Q: What does r2SCAN+U give for Na₃GaCr₂O₆ [C2/m]?
A: The V_zz at the Ga nucleus is 2.25 ×10²¹ V/m², the asymmetry parameter of the electric field gradient at Ga is 0.00, the magnitude of the Ga quadrupole coupling constant is 9.30 MHz, the max. NQR freq. (Ga) is 4.65 MHz, the V_zz at the Cr nucleus is 0.76 ×10²¹ V/m² and the asymmetry parameter of the electric field gradient at Cr is 0.00.

Q: What does hybrid DFT (HSE06) give for LiInSiO₄ [Pnma]?
A: The calculated band gap E_g is 5.1 eV.

Q: What does r2SCAN+rVV10 give for Rb₂NpPu₂Se₆ [C2/m]?
A: The electron density-of-states effective mass is 9.1 m_0, the effective conduction band density of states (300 K) is 6.9e+20 cm⁻³, the CB1–CB2 separation within the CBM spin channel is 0.00 eV, the energy offset to the CBM of the other spin channel is 0.95 eV, the effective mass (holes) is 18 m_0 and the hole DOS mass m_dh is 12 m_0.

Q: What does hybrid DFT (HSE06) give for SrCu2(BO3)2 [I4/mcm]?
A: The calculated band gap E_g is 3.9 eV.

Q: What does r2SCAN+rVV10 shifted to the HSE06 gap give for BiThNTe₂ [P4/nmm]?
A: The refractive index for 589 nm light polarised normal to the c axis is 2.39 and the RI at 589 nm (along c) is 4.23.

Q: What does DFT (r2SCAN) give for BaLa₄Ti₄O₁₅ [P3c1]?
A: The V_zz at the Ba nucleus is 6.87 ×10²¹ V/m², the asymmetry parameter of the electric field gradient at Ba is 0.00, the magnitude of the Ba quadrupole coupling constant is 39.2 MHz and the max. NQR freq. (Ba) is 19.6 MHz.

Task: estimate the DFT (r2SCAN) result for cobalt phosphosulfide [Pbca].
Answer: Co 3d orbital occupancy per atom 7.9, DOS-weighted average of E − E_VBM over occupied Co 3d states -1.79 eV, P 3p orbital occupancy per atom 3.4, DOS-weighted average of E − E_VBM over occupied P 3p states -3.98 eV, S 3p orbital occupancy per atom 4.4 and DOS-weighted average of E − E_VBM over occupied S 3p states -4.41 eV

Q: What does r2SCAN+rVV10 give for Sr6Sb2AsSe [P21/c]?
A: The total magnetic moment per atom is 0.1 Bohr magnetons per atom.

Task: estimate the r2SCAN shifted to the HSE06 gap result for CsRbNpO₄ [I4mm].
Answer: lowest photon energy with direct absorption coefficient α_dir ≥ 1 μm⁻¹ 4.17 eV, calculated excess of the optical onset over the energy gap 0.78 eV, lowest photon energy with direct absorption coefficient α_dir ≥ 10 μm⁻¹ 4.24 eV, linear absorption coefficient (direct transitions, 589 nm) 0.00 per μm and ideal PCE at 0.5 μm absorber thickness (direct transitions only) 0.0 %

Task: estimate the DFT (r2SCAN) result for SmPd2Ge [Pnma].
Answer: average QTAIM atomic volume of Sm 18.1 Å3, average QTAIM atomic volume of Pd 20.1 Å3 and average QTAIM atomic volume of Ge 16.7 Å3

Q: What does DFT (r2SCAN) give for Ti₂IrPt₅ [Pbam]?
A: The calculated electronic band gap E_g with SOC included is 0.00 eV.

Task: estimate the r2SCAN+rVV10 result for PdInTiTe₃ [P2₁/m].
Answer: N(E_F) with SOC 0.41 per eV per atom

Q: What does r2SCAN+rVV10 give for C32H30Ag2N4O8 [P-1]?
A: The Ag 4d orbital occupancy per atom is 9.8, the DOS-weighted average of E − E_VBM over occupied Ag 4d states is -2.03 eV, the C 2p orbital occupancy per atom is 2.6, the DOS-weighted average of E − E_VBM over occupied C 2p states is -5.47 eV, the O 2p orbital occupancy per atom is 4.9 and the DOS-weighted average of E − E_VBM over occupied O 2p states is -3.51 eV.

Q: What does r2SCAN+U give for MnScIrO₆ [P-31c]?
A: The worst-axis resistivity scaling figure of merit ρ_0 × λ is 46.4 ×10⁻¹⁶ Ω m² and the transport spin polarization P_t is 100 %.

Q: What does DFT (r2SCAN) give for Y₈SiSe₃S₄ [R-3m]?
A: The reflectivity for light of wavelength 450 nm is 21 %, the reflectivity for light of wavelength 550 nm is 28 %, the reflectivity for light of wavelength 633 nm is 36 % and the reflectivity for light of wavelength 650 nm is 43 %.

Q: What does DFT (r2SCAN) give for Mg₆Pd₂Cu [P-3m1]?
A: The mean Bader effective charge Q_B of Mg is 1.45 e, the mean Bader effective charge Q_B of Pd is -3.54 e and the mean Bader effective charge Q_B of Cu is -1.62 e.